First-principles data

## bond scission in SiClI$_2$* yielding SiI$_2$* + Cl* on Si-terminated TiSi(210) (axes chosen so that b < c < a)
optB88-vdW//rev-vdW-DF2 results
remark: not checked against measurements; a bond is so stretched that an adsorbate may be little more than its pieces
energy of reaction with all species adsorbed separately: -0.20 eV

## Ge(100)-(2×1), with one Br on each dimer atom, etch step (*Ge)GeBr3 → *GeBr + GeBr2(g) (GeBr2 leaving; once the site has reacted with 2 Br2), 1.28 nm² cell
r²SCAN+rVV10 results
remark: not checked against measurements; includes the strain of a crowded layer; may include the relief of strain in an etched pit; other bonds change too
reaction energy (to the adsorbed products, before desorption): -0.59 eV

## bare Mo(110) surface, reaction [C5H13O2Si]* + Hf(NMe2)4 → NMe2* + [C5H13O2Si]Hf(NMe2)3* (Hf(NMe2)4 = tetrakis(dimethylamido)hafnium) at a full inhibitor layer of trimethoxy(propyl)silane (bound by Si(nPr)(OMe)3 → SiC5H13O2* + CH2O* + ½ H2; 2.0 per nm²), 1.54 nm² of surface per supercell
r²SCAN+rVV10 results
remark: not checked against measurements; a product has no bond to the surface, and might desorb; other bonds change too
reaction energy from the separated reactants to the adsorbed products: 0.03 eV

## AlH(CH$_3$)I(a) → AlHI(a) + CH$_3$(a), θ-CuAl$_2$(001), Al termination
rev-vdW-DF2 results
remark: this method puts whole depositions too far uphill
energy of reaction with all species adsorbed separately: 0.24 eV

## Ta–ligand bond scission in Ta(CH$_3$C(CH$_2$)CH$_3$)(CH$_3$)$_3$Cl* giving Ta(CH$_3$)$_3$Cl* + CH$_3$C(CH$_2$)CH$_3$* over Al-terminated Al$_3$Ta(110)
rev-vdW-DF2 results
remark: this method puts whole depositions too far uphill
energy of reaction with all species adsorbed separately: -1.17 eV

## surface reaction BH$_3$_ads → BH$_2$_ads + H_ads on single-crystal W(110)
rev-vdW-DF2 results
remark: not checked against measurements
energy of reaction with all species adsorbed separately: -0.22 eV

## amorphous SiO$_2$ surface bearing 4.1 OH groups per nm², reaction OH* + Si(OH)(OtBu)3 → C12H27O4Si* + H2O (Si(OH)(OtBu)3 = tris(tert-butoxy)(hydroxy)silane), 1.45 nm² of surface per supercell
optB88-vdW//r²SCAN+rVV10 results
remark: not checked against measurements; one patch of a glass that a learned potential made; the slab has a lower form
reaction energy from the separated reactants to the adsorbed products: -1.82 eV
reaction energy to the fully separated products, referenced to the separated reactants: -1.12 eV
reaction energy from the separated reactants to the separated products, with the surface annealed: -1.20 eV
byproduct desorption energy, E$_{des}$: 0.70 eV

## bare Ru(0001) surface, reaction C6H6 → C6H5* + H* (by C-H scission), 1.01 nm² of surface per supercell
r²SCAN+rVV10 results
remark: not checked against measurements
reaction energy from the separated reactants to the adsorbed products: -2.45 eV